Computed values

r2SCAN predicts that hexagonal ScCo2Ga3 in P6/mmm, #191 has a Co quadrupolar coupling constant CQ (absolute value) of 45.3 MHz, a highest ν_NQR(Co) of 9.70 MHz, a principal EFG component Vzz at the Ga site of -10.5 ×10²¹ V/m², a gallium electric field gradient (EFG) asymmetry parameter of 0.67, a Ga quadrupolar coupling constant CQ (absolute value) of 43.3 MHz and a highest ν_NQR(Ga) of 23.2 MHz. r²SCAN+U gives trigonal RbU(PO4)2 in P-3m1, #164 a modulus of the U atomic spin moment with SO coupling of 0.82 μ_B and a net spin magnetisation including spin-orbit coupling of 0.93 μB per formula unit. r2SCAN predicts that hexagonal Zr5Sn3Te in P63/mcm, #193 has a formation energy per atom of -0.69 eV per atom. r²SCAN+rVV10 gives tetragonal La2Y2CSb2 in I4/mmm, #139 a Js of 0.047 T and a spin polarization P at the Fermi energy of 9 %.